Within RPBE//r2SCAN+rVV10, the etch step *AlF2 + *O + HF(g) + H2O(g) → *AlF2-F + *O-H + H2O(g), where F is shared with Al (HF splitting its H-F bond over AlF2 and O, with H2O as the proton's relay) on amorphous Al₂O₃ surface with 7.2 fluorine atoms per square nanometer (at a site with one Al that starts bonded to F at 1.65, F at 1.72, O at 1.79 and O at 1.82 Å, 1.11 nm² cell) (remark: not checked against measurements; a better way to the gas may need less; a higher saddle may lie on the way; one patch of a glass that a learned potential made; one site of one small amorphous model; other bonds change too; the barrier may be largely the molecule's release from another site; the molecule first splits at other atoms; the saddle covers only a later part of the step; the surface is metastable, as it has a lower form) is found to have an overall barrier height (greatest energy of any state above any preceding one, desorption steps included) of 1.02 eV. Within HSE06 on r2SCAN geometries, an O atom (bonded to 3 In and 1 Zn; 3.50 Å from the defect) at an O vacancy with one H 4.1 Å away (charge -1; as H on metal; the missing O was bonded to 2 In and 2 Zn; the metals nearest to the vacant site are Zn at 1.6 Å, In at 1.8 Å, In at 2.5 Å, In at 3.1 Å and Zn at 3.3 Å) in a-InZnO (In:Zn = 1:1) (remark: such values missed their lab check; a learned potential made the glass; metals trap two of the electrons, and in HSE06 such forms are almost never as stable as charge +1) is found to have a NQCC C_Q for ¹⁷O of -1.79 MHz.